First-principles data

* N6 Nb2 Ta1 V3 [No. 157]: vdW-DF-cx (remark: doubtful: it includes the strain energy of another functional's geometry) alloy formation enthalpy from the P3m1 parent compounds NbVN2 and TaVN2 -0.106 meV atom⁻¹